DFT results

Calculations on the reaction O-WCl4* + ZnEt2 → O-WEtCl3* + ZnEtCl (ligand swap with a co-reactant; following O-H* + WCl5 → O-WCl4* + HCl; the grafted W is bonded to one O and one OH of the surface) on alpha-cristobalite SiO2 (101) surface, single silanol coverage 4.9 /nm² (1.63 nm² cell) with RPBE//r2SCAN+rVV10 (remark: not checked against measurements) yield an adsorption energy prior to reaction, negative for binding of 0.46 eV, a reaction energy from separated reactants to separated products of -0.97 eV, an E(separated products, best site found) − E(separated reactants) of -0.62 eV, a product-complex energy relative to the separated reactants (products adsorbed, not yet desorbed) of -0.25 eV and a desorption energy of the gaseous product of -0.73 eV.
With ωB97X-D3(BJ), we obtain for the gas-phase ligand exchange SnCl2 + BBr3 → SnBrCl + BBr2Cl a Δ_rS(298 K, 1 bar) of 14.3 J/(mol K) and a ΔZPE of reaction of 0.7 kJ/mol.
Calculations on the etch step (*NH)(*O)SiF2 + HCl(g) → (*NH)SiClF2 + *OH (HCl breaking the Si-O back bond; once the site has reacted with 1 HF) on amorphous Si2N2O with surface concentrations [NH2] = 1.7 nm⁻², [OH] = 3.4 nm⁻² and [NH] = 3.4 nm⁻² (at the Si that starts bonded to F at 1.58, F at 1.60, O at 1.62 and N at 1.68 Å, whose 1.62 Å bond breaks, 1.18 nm² cell) with RPBE//r2SCAN+rVV10 (remark: r2SCAN+rVV10 missed its lab check on barriers; a higher saddle may lie on the way; its edge-sharing tetrahedra may be unusually reactive; one patch of a glass that a learned potential made; one site of one small amorphous model; the saddle covers only a later part of the step; the surface is metastable, as it has a lower form) yield an E_TS (relative to separated reactants) of 1.74 eV.
Calculations on a nearest-neighbor Mg(Si)–Ga(Si) pair in 4H-silicon carbide (4H polytype, charge 0, spin 3/2, on the hexagonal site of Si and the quasi-cubic site of Si, about Cs symmetry, nucleus: Ga with 4 C at 1.99 Å, part of the defect, 1.99 Å from the atom with the most spin) with DD-PBE0 on HSE06 geometries yield a ⁶⁹Ga quadrupole coupling constant of 9.12 MHz and a N↑ − N↓ in the atom's Voronoi cell of 0.011 electrons.
Calculations on Au on Zr's site in monoclinic ZrO2 (P21/c) (charge 0, spin 1/2, about C1 symmetry, nucleus: Au with 4 O at 1.94 to 2.01 Å, part of the defect, 3.03 Å from the atom with the most spin) with DD-PBE0 on HSE06 geometries (remark: transition-metal guests' couplings missed their lab check; this charge is never the stable one) yield a ¹⁹⁷Au Fermi contact term a_iso of 2.14 MHz and a b(¹⁹⁷Au) (A_∥ = A_iso + 2b) of 0.47 MHz.
With r2SCAN+rVV10//rev-vdW-DF2, we obtain for the reaction MoH2(EtCp)2* → MoH(EtCp)2* + H* on Mo(110) precovered with 9.1 NH per nm² (1.75 nm² cell) (remark: the same calculation in rev-vdW-DF2 missed its lab check on clean surfaces' barriers; the layer has a lower arrangement that the search missed; the barrier may be far too high, as the path may not begin at the reactant's lowest pose) an apparent activation barrier, referenced to the gas-phase reactant of -2.45 eV and a ΔΔE_TS (covered − clean, each vs. gas phase) of 2.60 eV.
With r2SCAN, we obtain for Si on Hf's site next to W on Hf's site in monoclinic HfO2 (P21/c) (charge +2, atom: O with 1 W at 1.87 Å and 2 Hf at 2.30 to 2.35 Å, 1.9 Å from the defect) a net Bader charge on O in the ground state of -1.15 e and a change in O Bader charge relative to the perfect crystal of 0.20 e.
With PW6B95-D3(BJ)//ωB97X-D3(BJ), we obtain for the abstraction reaction Ta(CH3)3Cl2 + CF3 → Ta(CH2)(CH3)2Cl2 + CHF3 in the gas phase (remark: the same calculation in ωB97M-V missed its lab check on activation energies) an enthalpy of the doublet transition state relative to the separated reactants at 298 K of 23.6 kJ/mol.
Calculations on interstitial fluorine (F(i)) diffusion in molybdenum phosphide (P-6m2) (in the fastest direction, along [001], under 1 bar of F2, as if the solution stayed dilute and no compound formed) with PBEsol + harmonic transition-state theory on rescaled r2SCAN geometries and vibrations (remark: not checked against measurements) yield a log10 permeability in atoms/(m·s) at 100 °C of -27.2, a log10 permeability in atoms/(m·s) at 400 °C of -6.8 and a log10 permeability in atoms/(m·s) at 800 °C of 2.7.
With HSE06 ΔSCF, we obtain for an added P atom (bonded to 3 C at 1.89 to 1.91 Å; 0.6 Å into the 4H-SiC from the interface at the Si face (0001) of 4H-SiC) at a Si dangling bond (backed by three C) with P in place of the Si (charge 0; 0.6 Å into the 4H-SiC from the interface at the Si face (0001) of 4H-SiC) in a stack of SiO2 on polar 4H-SiC surfaces (remark: atoms' shifts narrowly missed their lab check; one small model of the interface) a binding-energy separation between the P 2p3/2 core level and the 4H-SiC VBM (calibrated with one measured line) of 128.49 eV.
Calculations on the reaction O-H* + O-AlBr2* → (O)2AlBr* + HBr (later ligand exchange; following O-H* + AlBr3 → O-AlBr2* + HBr; the grafted Al is bonded to one O and two OH of the surface) on hydroxylated α-Al2O3(0001) with 15.3 bridging OH/nm² (1.37 nm² cell) with transition-state theory on RPBE//r2SCAN+rVV10 (remark: r2SCAN+rVV10 missed its lab check on barriers) yield a log10 k (k in s⁻¹) at 100 °C of 8.4, a log10 k (k in s⁻¹) at 200 °C of 9.3, a log10 k (k in s⁻¹) at 300 °C of 9.9 and a log10 k (k in s⁻¹) at 400 °C of 10.3.
Calculations on Pd(Ga) in monoclinic gallium oxide (charge -1, spin 1, on the Ga site with 6 O at a mean 2.00 Å, about Cs symmetry, nucleus: Ga with 6 O at 1.89 to 2.09 Å, 3.06 Å from the atom with the most spin, mean of 2 alike) with HSE06 (remark: the isotropic part lacks core polarization) yield a ⁶⁹Ga principal hyperfine coupling constant (smallest in magnitude) of -10.6 MHz, a ⁶⁹Ga principal hyperfine coupling constant (second largest in magnitude) of -11.2 MHz and a gallium-69 hyperfine parameter along the principal axis of strongest coupling of -11.9 MHz.
Calculations on interstitially incorporated In in amorphous Zr2Al2O7 (Fermi level at mid-gap) with DD-PBE0 on r2SCAN geometries (remark: not checked against measurements; a learned potential made the glass) yield a preferred charge state of 3 e.
With DD-PBE0 on HSE06 geometries, we obtain for Ir on Si's site in zinc-blende SiGe (F-43m) (an ordered alloy, charge 0, spin 1/2, about C3v symmetry, nucleus: Si with 4 Ge at 2.40 Å, 7.78 Å from the atom with the most spin, mean of 3 alike) a N↑ − N↓ in the atom's Voronoi cell of 0.010 electrons.
With LDA on r2SCAN+rVV10 geometries, we obtain for an m-ZrO2 (001) slab in vacuum (P21/c, 6 cation layers) (2×1 cell, bare, doped with 2 Al for Zr and 1 O vacancy per 54 Å² cell, dopants in the second cation layer) (remark: the same calculation in r2SCAN+rVV10 missed its lab check; the doped film is only metastable with the dopants in the middle) a ΔE_seg vs. mid-slab site (< 0 if segregation is favored) of -0.399 eV per Al.
Calculations on a nearest-neighbor H(i)–Ga(Mg) pair in rock-salt magnesium oxide (charge +1, spin 1/2, about C4v symmetry, nucleus: O with 5 Mg at 2.11 to 2.20 Å and 1 Ga at 2.12 Å, 2.56 Å from the atom with the most spin, mean of 4 alike) with HSE06 (remark: this charge is never the stable one) yield an isotropic hyperfine interaction with the oxygen-17 nucleus of -78.5 MHz, an A_dip(¹⁷O) (A∥ = A_iso + 2A_dip) of -12.3 MHz, a quadrupolar coupling constant χ of oxygen-17 of -1.84 MHz, an electric field gradient asymmetry parameter of 0.29, a N↑ − N↓ in the atom's Voronoi cell of 0.076 electrons and a PAW-sphere s spin population of the atom of 0.009 electrons.